| Formula | Theory | Remark | Ec − EF at the interface [eV] | EF − Ev at the interface [eV] |
|---|---|---|---|---|
| ZnTiO₃ (0001) covered by FeNi₃ (111) | r2SCAN+rVV10 with HSE06 band edges | this method failed a lab check: a barrier's change between two metals on one substrate | 1.68 | 3.08 |